Calculated properties

When the reaction PH* → H* + P* on Al/Cu-terminated η2-CuAl(001) (axes b < c < a) is calculated with RPBE//rev-vdW-DF2 (remark: not checked against measurements), the reaction energy (each species adsorbed separately) is -0.44 eV.